Q: What does PET-OMat-S (machine-learned potential) give for CrPt4NiP in P4/mmm?
A: The energy of formation is -0.30 eV per atom.